HSE predicts that Ga incorporated on the Al sublattice paired with Mg incorporated on the Al sublattice in α-aluminum oxide [R-3c, No. 167] (charge +2, spin 3/2, about C1 symmetry, nucleus: O with 3 Al at 1.90 to 2.00 Å, with the most spin) has a smallest-magnitude principal value of the ¹⁷O hyperfine tensor of 20.8 MHz, a ¹⁷O principal hyperfine coupling constant (middle by magnitude) of 23.2 MHz, a largest-magnitude principal value of the ¹⁷O hyperfine tensor of -99.5 MHz and a core correction A1c to the ¹⁷O Fermi-contact hyperfine coupling of 35.1 MHz.
HISS predicts that C incorporated on the Si sublattice paired with a H interstitial defect in quartz (silicon dioxide) [P3221, No. 154] (net spin 1 μB at charge 0 and 0 μB at charge -1, in a metastable form at charge -1) (remark: it has rearranged away from the named sites; one charge is never the lowest (negative U)) has a mass-weighted lattice relaxation ΔQ between the 0 and -1 charge states of 2.69 amu^½ Å and a peak atomic displacement for the 0/-1 charge-state pair of 0.45 Å.
r²SCAN gives Te on Si's site next to Te on Si's site in diamond cubic Si [Fd-3m] (in its lowest form at each charge) an ε(1+/0) − Ev of 0.72 eV, a linear pressure coefficient of ε(+1/0) − E_VBM of -13 meV/GPa and a shift per unit pressure of the (+1/0) trap depth measured from the conduction band edge, EC − ET of -4 meV/GPa.
r²SCAN gives W substituting for Al at the coincidence interface of Al-terminated θ-CuAl2(001) with Ti(0001) (substituting for Al 1.3 Å from the interface plane, one solute atom per 1.08 nm², matched at 3:15 surface cells, rotated by 15°, Ti strained by 0.1% and -3.6%) (remark: not checked against measurements; an idealized interface, with no sites tried inside the Ti; the partner has distorted; the host has moments that may be an artifact; the interface was relaxed in a higher electronic state) a solute binding energy relative to a substitutional site in bulk CuAl2, negative if bound of -0.86 eV.
transition-state theory on r2SCAN+rVV10 predicts that the reaction GaCl3(g) → GaCl2* + Cl* (dissociative adsorption) at the two atoms of one dimer (bare As and bare As) on clean InAs(001) β2(2×4) (the dimer is a top one, 2.96 nm² cell) (remark: this method missed its lab check on barriers; a lower path may exist) has a log10 of the reaction rate per free site in s⁻¹ from the gas at 1 Torr and 550 °C of -0.4, a log10 of the reaction rate per free site in s⁻¹ from the gas at 1 Torr and 700 °C of 0.0, a log10 of the surface reaction rate constant in s⁻¹, starting from the adsorbed state, at 400 °C of -2.0, a log10 of the surface reaction rate constant in s⁻¹, starting from the adsorbed state, at 550 °C of 0.8 and a log10 of the surface reaction rate constant in s⁻¹, starting from the adsorbed state, at 700 °C of 2.7.
harmonic transition-state theory on RPBE//rev-vdW-DF2 predicts that the surface reaction CH2* + O* ⟶ CH* + OH* on the Ir(100) slab (remark: a lower minimum lies just before the saddle) has a log10 of the forward rate constant in s⁻¹ at 200 °C, per site at unit coverages of 7.5, a log10 of the forward rate constant in s⁻¹ at 300 °C, per site at unit coverages of 8.4 and a log10 of the forward rate constant in s⁻¹ at 400 °C, per site at unit coverages of 9.0.
HSE06 ΔSCF on r2SCAN+rVV10 geometries gives a Cl atom (bonded to Al, and to Zr of the surface; accepting an H bond from O) of intact adsorbed AlCl3 on (-111)-oriented monoclinic ZrO2 after surface hydroxylation (4.5 × 10¹⁴ OH/cm² in bridging sites) (coverage 0.75 per nm²) (remark: its lab check passed, but had no case like this; a bond of the surface opens) a BE(Cl 2p3/2) relative to E_vac of the surface prior to adsorption (single-line experimental calibration) of 203.87 eV.
r²SCAN predicts that an In atom (bonded to 5 O; 2.83 Å from the defect) at interstitial H (charge -1; as a hydroxyl; nearest metals In at 2.5 Å, In at 2.6 Å, In at 2.8 Å, In at 2.9 Å and In at 3.0 Å) in amorphous In2O3 (remark: such values missed their lab check, which had only other elements; a learned potential made the glass; it may ionize in a larger cell; metals trap two of the electrons, and in HSE06 such forms are almost never as stable as charge +1; includes a lasting rearrangement of the glass) has a ¹¹⁵In NMR quadrupolar coupling parameter C_Q of -270 MHz and an electric-field-gradient (EFG) asymmetry η of 0.28.
HISS predicts that N incorporated on the Se sublattice in 2H-tungsten diselenide (net spin 1 μB at charge 0 and 0 μB at charge -1) (remark: such values missed their lab check) has a vertical luminescence energy for conduction-band electron capture, initial defect charge 0 of 1.19 eV, a vertical absorption energy for exciting an electron from the defect at charge -1 to the conduction band of 1.25 eV, a vertical emission energy for radiative hole capture at charge state -1 of 0.28 eV and a vertical optical transition energy for hole ionization at q = 0 of 0.35 eV.
HSE06 on r2SCAN+rVV10 geometries gives layered hexagonal (held flat) AlN with Zn on 16.7% of the cation sites and Ti on 16.7% of the cation sites (clamped to the wurtzite phase's (0001) plane at -1% biaxial strain, one quasi-random Al32Zn8Ti8N48 cell) (remark: this method missed its lab check) a calculated energy gap (counting any defect levels) of 1.6 eV.
r2SCAN ΔSCF on r2SCAN+rVV10 geometries gives a Cl atom (bonded to Hf; one of 2 alike) of intact adsorbed HfCl4 on clean In0.5Ga0.5As(110) surface (coverage 0.69 per nm²) (remark: its lab check passed, but had no case like this; the alloy is an ordered stand-in) a BE(Cl 2p3/2) relative to E_vac of the surface prior to adsorption (single-line experimental calibration) of 203.60 eV.
ωB97M-V/SMD//B3LYP-D4 with no outer waters gives the aqueous equilibrium [Ru(C2H4NO2)(H2O)4]⁺ + C2H4NO2⁻ ⇌ [Ru(C2H4NO2)2(H2O)2] + 2 H2O (ligand, in any protonation state: glycinate) (remark: this method missed its lab check; the method's mean absolute error on like measurements is 9.3 log units) a binding constant expressed as log10 K at 25 °C of 15.8 and a standard Gibbs energy of reaction (ΔrG°) at 25 °C of -89.9 kJ/mol.
GGA-PBEsol gives the band of the bend of OH bonded to two Hf (the higher in wavenumber of 2 such; one mode per cell) at the reacting site after the step O-H* + ZrCl4 → O-ZrCl3* + HCl on hydroxylated (-111) face of monoclinic-phase HfO2 with singly coordinated OH at 2.3 nm⁻² and bridging OH at 2.3 nm⁻² (1.3 nm² cell) (remark: such values missed their lab check in r2SCAN+rVV10; the product may have lower forms) a harmonic frequency ω of 1151 cm^-1.
PBEsol ΔSCF on r2SCAN+rVV10 geometries predicts that an N atom (in C2H7NSi; bonded to 2 C and Si; accepting an H bond from O) of the adsorbed product of the step O-H* + O-SiH(NMe2)2* → (O)2SiH(NMe2)* + HNMe2 (earlier: SiH(NMe2)3 binds at O-H and loses NMe2 as HNMe2) on amorphous InGaZnO4 with 6.9 OH per nm² (coverage 0.86 per nm²) (remark: its lab check passed, but had no case like this; one small patch, and a learned potential made the glass; the surface is metastable, as it has a lower form; the product may have lower forms) has a BE(N 1s) relative to E_vac of the surface prior to adsorption (single-line experimental calibration) of 403.20 eV.
r2SCAN ΔSCF on r2SCAN+rVV10 geometries predicts that a C atom (in C2H5; bonded to 3 H and C) of the adsorbed product of the step Ge-H* + ZnEt2 → Ge-Et* + ZnHEt on dimerized Ge(100) (2×1) with a monolayer of H, one on each dimer atom (coverage 0.78 per nm²) (remark: not checked against measurements; the product may have lower forms) has a C 1s CLS referenced to C bonded to 3 H and C in the free ZnEt2 molecule of -1.05 eV, an initial-state part of the C 1s shift (relative to C bonded to 3 H and C in gaseous ZnEt2) of 0.63 eV and a final-state (screening) part of the C 1s shift relative to C bonded to 3 H and C in gaseous ZnEt2 of -1.68 eV.
one-shot HSE06 on r2SCAN+rVV10 orbitals and geometries predicts that a substrate-free GeO2 film (tetragonal rutile, P42/mnm) with (110) orientation and 6 layers of cations (2×1 cell, bare, doped with 1 Hf for Ge per 36 Å² cell, dopants in the second cation layer) (remark: the same calculation in r2SCAN+rVV10 missed its lab check) has a segregation energy from the film's middle (negative if favorable) of -0.201 eV per Hf.
ωB97X-D3(BJ) gives the reactant complex of the gas-phase reaction Ru(cyclo[CHCHCHCHN])(EtCp) + C6H5OH → Ru(OC6H5)(cyclo[CHCHCHCHN]) + EtCpH (singlet; second reactant: a molecular model of a phenolic hydroxyl; surface modeled: an oxidised carbon mask, or a resist; EtCpH: 1-ethylcyclopentadiene) a d(H–C) for the bond formed by the reaction of 4.39 Å and a hydrogen-carbon bond order from Mayer analysis for the bond that the reaction forms of 0.00.
r2SCAN on HSE06 geometries gives Al incorporated on the Si sublattice paired with Ge incorporated on the Si sublattice in 4H-silicon carbide [P63mc, No. 186] (4H polytype, charge 0, spin 1/2, on the hexagonal site of Si and the hexagonal site of Si, about C1 symmetry) (remark: probably depends on the cell's size) a sum of Al atomic spin populations of 0.02 electrons, a sum of C atomic spin populations of 0.96 electrons, a sum of Ge atomic spin populations of 0.01 electrons and a sum of Si atomic spin populations of 0.02 electrons.
HSE06 (relaxed in HSE06) predicts that H_i in a-In-Ga-Sn-O (In:Ga:Sn = 4:1:1) (155-atom sample no. 6) (remark: a learned potential made the glass; not checked against measurements; the RPA puts such levels lower in energy) has a charge transition level ε(+1/-1) below the CBM using the lowest-energy site of each charge state (-1 state restricted to the hydride) of -1.38 eV and a depth of the thermodynamic transition level ε(+1/-1) below the CBM, using the most stable site for each charge of -0.76 eV.
r²SCAN gives Al diffusion along the coincidence interface of Ru(0001) with O-terminated α-quartz SiO2(0001) (matched at 13:4 surface cells, rotated by 13.9°, SiO2 strained by -0.9% and -0.9%) (remark: this method missed its lab check; an idealized interface; may depend on the cell's width) a sum of migration energy along [2-1-10] and any defect formation energy of 2.11 eV, a sum of migration energy along [01-10] and any defect formation energy of 2.11 eV, a minimum activation energy over directions, referenced to bulk diffusion of -2.64 eV and an activation energy in the easiest direction minus the bulk value, plus the segregation energy of -5.82 eV.
r²SCAN predicts that Tc on Ga's site in zinc-blende GaAs [F-43m] (net spin 1 μB at charge +1 and 0 μB at charge 0) (remark: this method missed its lab check) has an ε(1+/0) − Ev of 0.04 eV and an Ec − ε(1+/0) of 0.92 eV.
r2SCAN ΔSCF on r2SCAN+rVV10 geometries predicts that an N atom (in C6H14N; bonded to 2 C, and to 2 W of the surface) of the adsorbed product of the step SiH3(NiPr2) → SiH3* + NiPr2* on W(110), with half a layer of O in threefold hollows (2×1) (coverage 0.88 per nm²) (remark: not checked against measurements; the product may have lower forms) has a vacuum-referenced N 1s BE shift (adsorbate-free substrate's work function added) from the gas-phase SiH3(NiPr2) value for N with bonds to 2 C and Si of -0.65 eV, an initial-state part of the N 1s shift (relative to N bonded to 2 C and Si in gaseous SiH3(NiPr2), after adding the adsorbate-free surface's work function) of 2.25 eV and a final-state (screening) part of the N 1s shift (relative to N bonded to 2 C and Si in gaseous SiH3(NiPr2), after adding the adsorbate-free surface's work function) of -2.90 eV.
HSE gives Mn incorporated on the Ga sublattice paired with O incorporated on the N sublattice in hexagonal gallium(III) nitride (charge +1, spin 2, about Cs symmetry, nucleus: Ga with 4 N at 1.94 to 1.98 Å, 3.24 Å from the atom with the most spin) (remark: the isotropic part lacks core polarization) a ⁶⁹Ga A-tensor eigenvalue of least magnitude of 14.3 MHz, a ⁶⁹Ga A-tensor eigenvalue of intermediate magnitude of 14.4 MHz and a largest-magnitude principal value of the ⁶⁹Ga hyperfine tensor of 17.0 MHz.
ωB97M-V//ωB97X-D3(BJ) gives the Mn(OH)⁺ + Me-amd + 2 e⁻ dissociative-ionization channel of e⁻ + Mn(OH)(Me-amd) in the gas phase (Me-amd: N,N'-dimethylacetamidinato) (remark: not checked against measurements) a thermochemical threshold Eth(0 K) of 11.25 eV.
HSE gives a Si vacancy near the interface of Al2O3 on the (0001) face of 4H-SiC (5.9 Å into the 4H-SiC from interface 1, the Si face, (0001), of 4H-SiC against Al2O3, at a site bonded to 4 C) (remark: one site in one model; this method missed its lab check) an isotropic hyperfine constant a_iso for C-13 on the atom carrying the most spin, charge state -3 of 117.1 MHz.
HSE06 on r2SCAN+rVV10 geometries gives the polar Pca2₁ phase of ZrO2 with 3.12 cat.% Ga and 3.12 cat.% V (stress-free, one quasi-random Zr30GaVO64 cell, lowest unconstrained path found for polarization reversal in 32 formula units) a calculated energy gap (at the transition state) of 3.6 eV.
r²SCAN predicts that Ge incorporated on the Cd sublattice in zincblende cadmium telluride [F-43m, No. 216] (net spin 1 μB at charge +1 and 0 μB at charge 0) (remark: such values missed their lab check) has an emission FWHM at 0 K for electron capture in charge state +1 of 0.14 eV and an emission bandwidth at 0 K for hole capture by a center of charge 0 of 0.13 eV.
r²SCAN predicts that Al3Zr [I4/mmm] (D023 structure) (remark: not checked against measurements) has a ballistic conductance per cross-sectional area of the bulk crystal for [100] transport at room temperature of 0.435 ×10¹⁵ S/m².
HSE gives Mn migration by the interstitial mechanism in rhombohedral LaAlO3 [R-3c] (path: the lowest for long-range travel along one line, charge 0) (remark: not checked against measurements) a diffusion energy barrier of 2.16 eV.
one-shot HSE06 on r2SCAN+rVV10 orbitals and geometries predicts that a free-standing (110) film of 4 cation layers cut from α-PbO2-type (Pbcn) SnO2 (indexed on a 4.7 × 5.7 × 5.2 Å cell, with 2 HF taken up on each face per 39 Å² cell) (remark: not checked against measurements; sensitive to the arrangement of H) has a change in ionization potential relative to the bare film (from the bulk VBM, averaged over both surfaces) of 1.04 eV.
HSE06 + transition-state theory with r2SCAN prefactors gives H at an interstitial site in amorphous Sn-Zn oxide (Sn:Zn = 1:2 at. ratio) (154-atom sample no. 6) (remark: a learned potential made the glass; the activation energy is too high, to judge by measurements on In-Ga-Zn oxides) an Ea from an Arrhenius fit of the defect diffusivity over 100–400 °C, charge state +1 of 1.18 eV and a log10 of the frequency factor D0 for diffusion in cm²/s, charge +1, 100–400 °C of -1.0.
LAK on r2SCAN geometries gives an In atom (bonded to 6 O; 3.32 Å from the defect) at interstitial H (charge +1; as a hydroxyl; nearest metals In at 2.6 Å, In at 2.6 Å, In at 2.6 Å, In at 2.8 Å and Zn at 2.8 Å) in amorphous In-Zn oxide (In:Zn = 5:1) (remark: such values missed their lab check, which had only other elements; a learned potential made the glass; includes a lasting rearrangement of the glass) a ¹¹⁵In NMR quadrupolar coupling parameter C_Q of -111 MHz.